Computed values

Within r2SCAN+U, Ra2CoSi2O7 (C2/c) is found to have a ρ of 5.98 g/cm^3 and an energy relative to the most stable decomposition products of -21 meV atom⁻¹. Pm4Si3 (I-43d) was studied in r2SCAN meta-GGA, where its ρ equals 5.95 g/cm^3, its energy relative to the most stable decomposition products equals -8 meV atom⁻¹ and its DOS(EF) equals 0.06 per eV per atom.